Computed values

* wurtzite SiGe, (11-20) surface, d_slab = 5.9 Å, hydrogen termination: rev-vdW-DF2 (remark: doubtful: it includes the strain energy of another functional's geometry) surface formation energy with respect to the bulk and H2 molecules 0.370 J m-2